First-principles data

r²SCAN predicts that Gd₂Te₃ (Pnma, orthorhombic) has an E_f of -1.6 eV/atom. r²SCAN+rVV10 predicts that Sr4As2O (I4/mmm) has a shear modulus of elasticity of 37 GPa and a Young's modulus of 90 GPa. r²SCAN+rVV10 predicts that ordered ZnSe₀.₂₅S₀.₇₅ (P-43m, cubic) has a magnetic moment of 0.0 μ_B/atom. r²SCAN gives Sr₂IrO₄ (I4/mmm, tetragonal) a crystal density of 7.39 g/cm^3, an energy relative to competing phases of 26 meV per atom, a crystal binding energy relative to isolated atoms of 5.33 eV/atom and a DOS at E_F of 0.30 per eV per atom. HSE gives PbPo (Fm-3m, cubic) a calculated bandgap energy of 0.7 eV. HSE predicts that Na₂CuFeO₄ (P2/m, monoclinic) has a calculated bandgap energy of 0.0 eV. HSE predicts that ordered Ga₀.₇₅Al₀.₂₅P (I-42m, tetragonal) has a κ_L along the highest-κ_L direction (BTE, HSE06, 300 K) of 58.77 W/m-K and a κ_L enhancement of the isotopically pure crystal over natural abundance at 300 K in HSE06 of 2.88 %. r²SCAN+rVV10 gives GdS2 (P21/c) an E_f of -2.0 eV/atom. r²SCAN+rVV10 gives InAsSe (Pbam, orthorhombic) a bulk modulus B_0 of 24 GPa. r²SCAN+rVV10 gives the (012) surface of NaZnSb2 (Pmmn) a surface energy of 0.5 J m⁻². Boltzmann equation in r²SCAN gives ordered Mg₀.₈Zn₀.₂Se (Cmc2₁, orthorhombic) (temperature: 300) a directionally averaged lattice thermal conductivity κ_L at 300 K from the r2SCAN phonon BTE of 12.06 W/m-K, a κ_lat along the lowest-conductivity axis (T = 300 K, BTE, r²SCAN) of 10.34 W/m-K, a ratio of maximum to minimum directional lattice thermal conductivity at 300 K from the Boltzmann transport equation with the r2SCAN functional of 1.35, a mode-averaged phonon linewidth normalized by frequency at 300 K with the r2SCAN meta-GGA of 0.8 % and a wave-like tunneling fraction of the lattice thermal conductivity at 300 K from the Boltzmann transport equation with r2SCAN of 1.84 %. r²SCAN gives vysotskite (PdS) (P4₂/m, tetragonal) a crystal density of 6.61 g/cm^3, an energy relative to competing phases of -128 meV per atom and a crystal binding energy relative to isolated atoms of 3.99 eV/atom. In experiments on it, the density is 6.6 g/cm³ (tetragonal, 298.15 K) and the cohesive energy is 724 kJ/mol (heats of formation). r²SCAN gives LiErO2 (P21/c) a crystal density of 6.87 g/cm^3 and an energy relative to competing phases of 13 meV per atom. TASK gives LiSr₃TaO₆ (R-3c, rhombohedral) a calculated E_g,dir^TASK − E_g,fund^TASK of 0.02 eV. r²SCAN predicts that Sc6Al2C (Fm-3m) has a crystal density of 3.11 g/cm^3, an energy relative to competing phases of 18 meV per atom, a crystal binding energy relative to isolated atoms of 4.83 eV/atom and a DOS at E_F of 0.87 per eV per atom. r²SCAN+rVV10 gives Al₂GeSe (I-42d, tetragonal) a magnetic moment of 0.0 μ_B/atom.